{"compound": "Ba2 Ca1 O1 Sb2 Sr1", "space_group": "Immm", "system": "at a temperature of 300 K", "method": "r2SCAN+rVV10", "phonon frequency below which 50% of the heat is carried [cm^-1]": 42, "phonon frequency below which 90% of the heat is carried [cm^-1]": 130}
{"compound": "AgIn3Se5", "space_group": "P1", "system": "holes", "method": "r2SCAN+SOC", "remark": "The undoped crystal's own electrons and holes change the coefficient by 10 μV/K or more up to 10¹⁸ per cm³ at 900 K, and the second set's often at heavier doping and lower temperature too. Those values hang on the gap, and on giving electrons and holes the same relaxation time. r2SCAN usually makes a gap too narrow. HSE06 gives these bands a gap of 1.28 eV", "Seebeck coefficient α for a doping density of 1e+18/cm³ at 900 K [μV/K]": 479, "Seebeck coefficient α for a doping density of 1e+19/cm³ at 900 K [μV/K]": 501, "Seebeck coefficient α for a doping density of 1e+20/cm³ at 900 K [μV/K]": 311, "Seebeck coefficient α for a doping density of 1e+21/cm³ at 900 K [μV/K]": 141}
{"compound": "Sb1 Sc3 Te3", "space_group": "I4132", "method": "r2SCAN+rVV10", "computed band gap including spin-orbit coupling [eV]": 0.00}
{"compound": "O2 Rb1 Sb1", "space_group": "C2/c", "system": "at a temperature of 300 K", "method": "r2SCAN", "median velocity of phonons carrying heat along the worst-conducting direction [km/s]": 1.1, "median relaxation time τ of the heat carriers in the most thermally resistive direction [ps]": 6.0}
{"compound": "Ga1 La1 Se2", "space_group": "Cm", "method": "r2SCAN+rVV10", "isochoric specific heat capacity (298 K) [J g⁻¹ K⁻¹]": 0.262}
{"compound": "Na3AsS3 (sodium thioarsenite)", "space_group": "P213", "method": "r2SCAN", "remark": "signs depend on the cell's orientation", "r41 (ionic) [pm/V]": 0.38}
{"compound": "Ca2 Mg1 Sb2", "space_group": "Cmc21", "method": "r2SCAN+SOC", "remark": "The undoped crystal's own electrons and holes change the coefficient by 10 μV/K or more up to 10¹⁸ per cm³ at 900 K, and the second set's often at heavier doping and lower temperature too. Those values hang on the gap, and on giving electrons and holes the same relaxation time. r2SCAN usually makes a gap too narrow. HSE06 gives these bands a gap of 0.85 eV", "intrinsic conductivity per unit relaxation time (σ/τ) at T = 600 K [×10¹⁸ per Ω m s]": 0.0038, "intrinsic conductivity per unit relaxation time (σ/τ) at T = 900 K [×10¹⁸ per Ω m s]": 0.065}
{"compound": "Ca3WO6 (tricalcium tungstate)", "space_group": "C2/m", "system": "hole transport", "method": "HSE06+SOC", "remark": "The holes are so heavy that they may hop rather than move in bands, which the calculation assumes", "Seebeck coefficient α for a doping density of 1e+18/cm³ at 300 K [μV/K]": 806, "Seebeck coefficient α for a doping density of 1e+19/cm³ at 300 K [μV/K]": 608, "Seebeck coefficient α for a doping density of 1e+20/cm³ at 300 K [μV/K]": 410, "Seebeck coefficient α for a doping density of 1e+21/cm³ at 300 K [μV/K]": 212}